Relaxed structures from a DFT study of interstitial H near the interface of ZrO2/SiO2 on Si(001)

They can include metastable forms and reference structures, such as a clean host or a free molecule. Learned potentials proposed many of the starting structures, and made any amorphous part.

A periodic cell (H5O130Si122Zr33, charge +1), relaxed in HSE06:
290
Lattice="10.8885 0 0 0 10.8885 0 1.0815 -0.3679 38.1182" pbc="T T T"
O 2.858 2.713 0.155
O 8.324 8.101 0.223
Si 4.033 3.838 0.308
Si 9.461 9.258 0.304
Si 1.599 1.718 0.434
Si 2.005 7.046 0.403
Si 7.203 6.966 0.525
Si 4.101 9.38 0.455
Si 7.508 1.791 0.602
Si 9.174 3.565 0.646
Si 2.825 0.044 1.646
Si 0.243 8.138 1.577
Si 8.477 0.008 1.744
Si 5.669 2.77 1.683
Si 3.026 5.45 1.738
Si 8.305 5.377 1.829
Si 5.632 8.184 1.772
Si 0.105 2.749 1.872
Si 4.268 1.37 3.008
Si 9.783 6.785 3.028
Si 1.528 9.524 3.031
Si 1.559 4.147 3.093
Si 7.03 9.562 3.078
Si 9.784 1.284 3.217
Si 6.922 4.095 3.187
Si 4.341 6.79 3.153
Si 5.627 0.019 4.412
Si 2.926 2.732 4.404
Si 2.913 8.179 4.412
Si 8.402 8.158 4.399
Si 8.349 2.698 4.463
Si 0.214 5.479 4.466
Si 0.253 10.828 4.523
Si 5.642 5.457 4.564
Si 1.604 1.365 5.817
Si 6.98 1.356 5.808
Si 4.248 4.073 5.832
Si 9.731 4.083 5.801
Si 1.567 6.837 5.809
Si 7.055 6.828 5.833
Si 4.283 9.534 5.791
Si 9.732 9.49 5.826
Si 8.359 -0.009 7.142
Si 2.949 0.01 7.187
Si 0.211 2.721 7.16
Si 5.635 2.722 7.167
Si 8.392 5.442 7.191
Si 2.907 5.465 7.163
Si 0.204 8.151 7.191
Si 5.66 8.184 7.166
Si 9.714 1.355 8.505
Si 1.559 4.109 8.521
Si 6.998 4.075 8.527
Si 4.291 6.804 8.521
Si 1.568 9.522 8.528
Si 7.025 9.541 8.534
Si 4.312 1.372 8.554
Si 9.743 6.801 8.567
Si 5.692 0.019 9.9
Si 11.054 -0.026 9.857
Si 8.346 2.702 9.883
Si 2.952 2.779 9.867
Si 5.646 5.439 9.889
Si 11.098 5.437 9.916
Si 2.949 8.175 9.887
Si 8.366 8.172 9.907
Si 1.557 1.375 11.106
Si 9.684 4.079 11.229
Si 6.985 6.81 11.25
Si 4.351 9.53 11.231
Si 7.024 1.355 11.32
Si 4.315 4.101 11.303
Si 1.584 6.815 11.251
Si 9.704 9.534 11.296
Si 2.964 0.083 12.433
Si 11.058 2.651 12.471
Si 2.966 5.511 12.639
Si 8.337 5.459 12.604
Si 11.107 8.17 12.607
Si 8.329 -0.042 12.728
Si 5.674 2.727 12.69
Si 5.679 8.174 12.662
Si 1.531 4.037 13.749
Si 1.666 9.603 13.778
Si 4.275 1.31 13.963
Si 9.778 1.324 13.97
Si 9.727 6.815 13.962
Si 7.013 4.121 14.06
Si 4.257 6.913 14.085
Si 7.001 9.475 14.182
Si 2.62 2.51 15.107
Si 10.93 5.18 15.098
Si 0.557 0.182 15.193
Si 8.723 2.974 15.232
Si 3.283 8.773 15.246
Si 5.095 10.395 15.261
Si 5.861 5.766 15.351
Si 8.239 7.848 15.495
O 1.564 1.385 15.647
O 9.838 4.089 15.717
O 7.064 6.767 15.817
H 0.819 5.804 16.192
O 3.043 3.309 16.464
O 8.176 2.228 16.585
O 11.204 10.25 16.603
H 5.37 -0.068 16.665
O 2.502 8.663 16.727
O 5.136 5.393 16.769
O 8.914 8.11 16.991
Si 1.295 9.372 17.56
Si 2.59 3.392 18.005
O 6.498 3.579 18.02
Si 7.882 2.749 18.079
O 10.035 5.947 18.063
O 1.08 4.016 18.151
Si 5.317 4.666 18.183
Si 9.792 7.539 18.23
O 11.241 8.262 18.28
O 9.247 3.5 18.581
O 2.64 1.923 18.66
O 3.833 4.209 18.684
Si 10.515 4.531 18.7
O 1.962 10.266 18.741
O 7.497 1.535 19.056
O 5.906 5.611 19.369
Si 2.048 0.756 19.577
O 9.043 7.8 19.685
O 11.438 1.234 20
O 6.631 10.111 20.037
Si 7.525 0.562 20.32
O 10.74 4.797 20.281
O 9.106 0.218 20.538
O 2.917 0.571 20.932
Si 6.387 5.227 20.862
Si 10.351 1.027 21.141
O 7.833 4.573 21.123
H 1.178 7.53 21.331
Si 9.211 8.019 21.282
Zr 5.989 8.841 21.368
O 5.328 4.17 21.53
O 6.393 6.69 21.59
O 7.061 1.194 21.729
O 3.272 5.721 21.713
O 4.115 8.214 21.708
O 10.497 8.842 21.674
Zr 9.711 4.476 21.867
O 10.013 2.419 21.96
O 9.313 6.603 22.131
O 7.894 8.633 22.09
O 2.895 3.13 22.241
O 1.59 7.602 22.196
Si 3.932 4.347 22.276
Si 3.145 7.159 22.398
O 10.929 0.262 22.453
O 5.316 10.287 22.679
Zr 3.159 1.026 22.825
O 11.289 4.805 23.218
Zr 11.523 9.33 23.328
Zr 7.588 6.66 23.412
O 2.547 9.909 23.355
Zr 6.575 0.862 23.624
O 4.883 1.946 23.691
O 1.584 1.801 23.771
O 3.857 4.622 23.917
O 6.474 5.048 23.936
O 8.856 4.883 24.021
O 3.366 7.256 24.037
Zr 10.409 1.57 24.069
O 8.402 2.006 24.1
O 5.872 7.651 24.12
Zr 1.856 3.823 24.23
Zr 4.438 9.248 24.299
O 11.482 7.832 24.734
Zr 10.417 6.017 24.829
O 8.74 7.463 24.876
O 10.657 10.616 24.855
O 6.233 10.17 25
Zr 7.5 3.636 25.144
Zr 5.043 5.946 25.098
O 3.704 0.289 25.177
O 11.011 3.084 25.343
O 1.388 5.488 25.532
O 6.578 1.694 25.634
Zr 4.541 2.196 25.836
O 2.713 3.011 25.964
O 5.58 4.023 26.039
Zr 2.126 7.3 26.163
O 3.693 8.747 26.153
O 6.707 6.279 26.436
O 3.744 6.041 26.611
O 8.607 9.784 26.63
O 9.809 6.023 26.709
Zr 6.81 -0.221 26.894
Zr 8.311 7.597 26.895
O 1.477 0.786 27
O 7.995 3.764 27.031
O 1.272 9.128 27.007
Zr 10.512 10.434 26.963
Zr 3.017 10.46 27.061
O 9.937 1.479 27.154
Zr 0.948 2.735 27.269
O 4.715 0.878 27.453
O 6.505 8.838 27.696
Zr 6.518 4.922 28.025
O 9.977 7.963 28.144
O 1.896 6.869 28.186
O 7.274 1.154 28.313
O 10.404 3.939 28.319
O 2.276 3.754 28.435
Zr 8.904 2.505 28.558
O 4.932 3.673 28.583
Zr 3.376 5.464 28.643
O 8.037 6.201 28.663
Zr 9.97 5.883 28.898
O 5.217 6.396 28.968
O 2.792 9.695 29.024
O 10.625 10.35 29.024
Zr 0.835 8.524 29.146
Zr 5.616 1.892 29.369
O 0.891 1.89 29.514
O 7.319 3.48 29.557
Zr 5.791 8.334 29.552
O 5.421 10.503 29.8
O 3.736 1.519 30.024
O 11.062 6.959 30.255
O 9.254 1.867 30.434
Zr 2.343 2.968 30.362
O 2.874 5.106 30.503
O 7.394 8.223 30.553
Zr 3.629 10.371 30.686
Zr 10.894 0.497 30.773
O 9.568 4.651 30.918
O 0.912 9.375 31.048
O 4.444 8.497 31.059
O 5.857 2.511 31.411
Zr 7.932 3.264 31.589
O 1.952 0.883 31.765
O 1.071 3.697 31.846
Si 10.595 4.512 32.149
Si 7.721 8.423 32.124
O 3.532 3.409 32.212
O 7.082 4.949 32.265
O 2.435 7.225 32.433
O 9.187 7.873 32.372
Zr 11.174 7.903 32.358
O 9.883 0.107 32.459
O 7.472 9.969 32.493
Si 4.838 2.611 32.688
Zr 2.537 5.197 32.655
O 7.826 1.72 32.798
O 11.249 5.839 32.778
O 6.53 7.603 32.945
O 3.2 9.857 32.857
O 4.255 1.128 33.028
Si 8.412 0.259 33.116
Si 2.744 0.496 33.158
O 4.754 5.966 33.153
Zr 4.078 7.977 33.175
O 9.788 3.615 33.266
Si 6.399 5.956 33.296
O 5.434 3.307 34.031
O 11.181 8.732 34.141
O 1.926 0.796 34.477
O 2.439 5.236 34.598
O 8.263 0.08 34.73
O 7.206 5.846 34.701
Si 10 3.445 34.931
O 3.417 7.631 35.005
O 11.522 2.886 35.27
O 8.804 2.507 35.429
O 9.262 7.464 35.44
O 3.492 2.529 35.505
O 9.642 4.913 35.485
Si 1.964 1.946 35.637
Si 5.117 2.789 35.568
Si 2.443 6.471 35.647
Si 10.747 8.146 35.582
O 6.212 1.572 35.694
Si 8.493 6.06 35.686
Si 7.823 1.252 35.758
O 11.827 6.994 35.911
O 5.437 3.783 36.816
O 10.805 9.216 36.822
O 1.882 1.245 37.089
O 2.869 5.903 37.099
O 7.867 5.995 37.176
O 8.164 0.802 37.254
H 10.718 3.607 37.422
H 5.83 9.584 37.361
O 4.099 7.882 38.089

A periodic cell (H5O130Si122Zr33, charge -1), relaxed in HSE06:
290
Lattice="10.8885 0 0 0 10.8885 0 1.0815 -0.3679 38.1182" pbc="T T T"
O 3.015 8.244 0.011
O 2.857 2.708 0.224
Si 4.031 3.836 0.332
O 8.315 8.1 0.291
Si 9.46 9.251 0.322
Si 2 7.032 0.408
Si 1.593 1.711 0.462
Si 4.1 9.373 0.476
Si 7.506 1.781 0.614
Si 7.197 6.956 0.552
Si 9.174 3.557 0.668
Si 0.242 8.126 1.59
Si 2.822 0.036 1.667
Si 5.671 2.763 1.701
Si 8.477 0.003 1.763
Si 3.021 5.445 1.758
Si 5.627 8.176 1.798
Si 0.098 2.739 1.901
Si 8.302 5.366 1.853
Si 4.269 1.361 3.023
Si 9.783 6.775 3.043
Si 1.525 9.51 3.045
Si 1.557 4.139 3.111
Si 7.03 9.556 3.094
Si 9.778 1.274 3.24
Si 6.92 4.083 3.208
Si 4.333 6.781 3.173
Si 5.624 0.008 4.428
Si 2.923 2.721 4.417
Si 8.4 8.146 4.411
Si 2.907 8.169 4.43
Si 8.344 2.686 4.483
Si 0.21 5.468 4.482
Si 0.25 10.814 4.537
Si 5.636 5.446 4.579
Si 6.976 1.342 5.825
Si 1.601 1.352 5.827
Si 4.244 4.059 5.846
Si 9.729 4.07 5.816
Si 1.563 6.824 5.824
Si 7.053 6.816 5.844
Si 4.28 9.522 5.805
Si 9.729 9.476 5.838
Si 2.945 -0.003 7.197
Si 8.356 -0.026 7.154
Si 0.208 2.706 7.17
Si 5.63 2.707 7.179
Si 8.386 5.428 7.201
Si 2.903 5.451 7.175
Si 11.087 8.136 7.203
Si 5.656 8.169 7.176
Si 9.71 1.339 8.514
Si 1.555 4.092 8.53
Si 6.992 4.06 8.535
Si 4.289 6.787 8.531
Si 1.564 9.507 8.535
Si 7.022 9.522 8.543
Si 4.308 1.355 8.564
Si 9.737 6.784 8.576
Si 5.688 -0.002 9.906
Si 11.049 -0.045 9.864
Si 8.34 2.684 9.887
Si 2.949 2.763 9.874
Si 5.642 5.422 9.899
Si 11.091 5.418 9.921
Si 8.359 8.149 9.917
Si 2.945 8.16 9.893
Si 1.554 1.357 11.106
Si 9.675 4.062 11.231
Si 1.58 6.799 11.25
Si 4.35 9.509 11.238
Si 7.019 1.334 11.322
Si 4.312 4.081 11.31
Si 6.982 6.786 11.265
Si 9.699 9.512 11.301
Si 2.964 0.067 12.431
Si 11.049 2.63 12.462
Si 8.332 5.431 12.618
Si 2.96 5.496 12.637
Si 11.102 8.148 12.609
Si 8.32 -0.066 12.728
Si 5.672 2.703 12.694
Si 5.672 8.149 12.674
Si 1.519 4.022 13.729
Si 1.667 9.583 13.766
Si 4.27 1.291 13.966
Si 9.774 1.298 13.956
Si 9.725 6.793 13.966
Si 7.01 4.083 14.074
Si 4.25 6.884 14.095
Si 6.995 9.453 14.188
Si 2.614 2.51 15.093
Si 10.927 5.154 15.099
Si 0.556 0.165 15.177
Si 8.721 2.924 15.244
Si 3.272 8.749 15.244
Si 5.087 10.373 15.265
Si 5.848 5.723 15.362
Si 8.235 7.822 15.501
O 1.557 1.378 15.602
O 9.834 4.054 15.681
O 7.053 6.74 15.764
H 0.827 5.77 16.185
O 3.015 3.338 16.425
O 8.208 2.146 16.581
O 11.199 10.241 16.573
H 5.364 -0.088 16.664
O 2.473 8.637 16.694
O 5.155 5.355 16.779
O 8.889 8.064 16.984
Si 1.277 9.354 17.554
O 6.499 3.483 17.935
Si 2.588 3.377 17.99
O 10.052 5.914 18.036
Si 7.9 2.685 18.086
O 1.087 4.011 18.144
Si 5.356 4.596 18.191
Si 9.774 7.497 18.242
O 11.198 8.256 18.219
O 9.253 3.48 18.52
O 2.624 1.879 18.556
O 3.862 4.143 18.657
Si 10.514 4.506 18.718
O 1.963 10.249 18.703
O 7.544 1.495 19.085
O 5.989 5.509 19.354
Si 2.054 0.747 19.541
H 2.196 7.197 19.56
O 9.021 7.739 19.668
O 11.441 1.216 19.943
O 6.697 10.07 20.049
O 10.707 4.737 20.29
Si 7.566 0.513 20.366
O 9.148 0.2 20.591
O 4.225 8.135 20.724
O 2.948 0.611 20.869
Si 6.404 5.187 20.895
Si 2.874 7.239 20.858
O 7.836 4.492 21.145
Si 10.432 0.973 21.163
O 3.227 5.699 21.235
Si 9.216 7.977 21.276
Zr 5.932 8.813 21.357
O 5.295 4.182 21.538
O 6.409 6.652 21.586
O 10.495 8.817 21.603
O 7.049 1.152 21.749
Zr 9.704 4.452 21.921
O 10.076 2.376 21.961
O 1.966 7.837 22.03
Si 3.829 4.507 22.11
O 9.316 6.56 22.119
O 7.906 8.579 22.071
O 2.87 3.218 22.22
O 11.117 0.216 22.422
O 5.286 10.179 22.724
Zr 3.15 1.075 22.786
Zr 0.915 9.096 23.074
O 11.29 4.853 23.225
Zr 7.584 6.706 23.418
O 2.694 10.041 23.413
Zr 6.568 0.827 23.651
O 4.859 1.904 23.707
O 3.747 4.911 23.723
O 1.627 1.872 23.784
O 6.465 5.097 23.94
Zr 10.461 1.56 24.04
O 8.866 4.896 24.042
O 5.876 7.7 24.045
O 8.4 2.014 24.084
Zr 1.89 3.903 24.2
O 3.445 7.471 24.544
Zr 4.407 9.28 24.491
O 11.528 7.842 24.669
Zr 10.443 6.061 24.845
O 10.655 -0.171 24.904
O 8.755 7.49 24.892
Zr 4.972 6.035 25.036
Zr 7.486 3.654 25.114
O 6.285 10.174 25.057
O 11.016 3.12 25.321
O 3.723 0.321 25.373
O 6.574 1.705 25.643
O 1.387 5.529 25.591
Zr 4.541 2.216 25.875
O 2.74 3.105 25.934
O 5.563 4.052 25.986
Zr 2.214 7.369 26.16
O 6.68 6.359 26.43
O 3.839 8.886 26.515
O 3.785 6.009 26.689
O 9.802 6.058 26.73
O 8.649 9.827 26.665
Zr 6.865 -0.204 26.929
Zr 8.319 7.631 26.89
Zr 10.572 10.522 26.918
O 7.96 3.794 27.03
O 1.292 9.189 27.045
O 1.485 0.891 27.073
O 9.95 1.56 27.196
Zr 0.93 2.822 27.211
Zr 3.054 10.553 27.233
O 4.734 1.008 27.565
O 6.6 8.852 27.757
Zr 6.478 4.989 27.955
O 9.97 7.959 28.196
O 7.287 1.192 28.344
O 10.395 3.989 28.348
O 1.941 6.943 28.277
O 2.257 3.78 28.466
Zr 8.895 2.561 28.566
O 4.925 3.716 28.568
Zr 3.348 5.512 28.661
O 8.007 6.211 28.666
Zr 9.941 5.923 28.905
O 5.201 6.43 29.021
O 10.606 10.383 29.042
Zr 11.692 8.556 29.172
O 2.696 9.781 29.188
Zr 5.615 1.972 29.343
O 0.856 1.925 29.615
O 7.285 3.508 29.581
Zr 5.805 8.336 29.559
O 5.411 10.476 29.781
O 3.755 1.551 30.088
O 11.029 6.97 30.311
Zr 2.334 2.975 30.38
O 9.202 1.888 30.464
O 2.881 5.094 30.564
O 7.385 8.207 30.611
Zr 10.861 0.507 30.778
Zr 3.677 10.403 30.753
O 9.534 4.643 30.979
O 4.473 8.51 31.127
O 11.69 9.378 31.106
O 5.834 2.543 31.447
Zr 7.899 3.265 31.581
O 1.952 0.861 31.815
O 1.057 3.702 31.885
Si 10.575 4.501 32.189
Si 7.691 8.436 32.174
O 3.493 3.395 32.294
O 7.088 4.963 32.318
Zr 11.129 7.891 32.355
O 9.857 0.144 32.505
O 2.411 7.227 32.459
O 9.146 7.882 32.47
O 7.439 9.988 32.528
Si 4.82 2.615 32.717
Zr 2.502 5.194 32.653
O 11.22 5.829 32.828
O 7.786 1.747 32.857
O 3.206 9.853 32.936
O 6.508 7.618 33.015
Si 8.385 0.284 33.134
O 4.256 1.125 33.083
Si 2.737 0.49 33.197
O 4.747 5.96 33.198
Zr 4.065 7.968 33.172
O 9.799 3.599 33.329
Si 6.388 5.965 33.332
O 5.422 3.304 34.074
O 11.187 8.715 34.178
O 1.927 0.799 34.528
O 2.419 5.225 34.629
O 8.242 0.084 34.76
O 7.193 5.849 34.751
Si 9.997 3.441 34.97
O 3.412 7.629 35.047
O 11.514 2.884 35.348
O 8.809 2.505 35.507
O 9.634 4.903 35.549
O 9.264 7.457 35.508
O 3.488 2.53 35.583
Si 5.109 2.792 35.595
Si 10.757 8.132 35.602
Si 1.959 1.948 35.672
Si 8.486 6.054 35.714
Si 2.443 6.465 35.654
Si 7.815 1.251 35.782
O 6.205 1.581 35.761
O 11.832 6.992 35.988
O 5.428 3.787 36.856
O 10.795 9.21 36.854
O 1.877 1.239 37.134
O 2.876 5.885 37.12
O 7.858 5.989 37.216
O 8.152 0.779 37.286
H 5.832 9.579 37.388
H 10.741 3.618 37.463
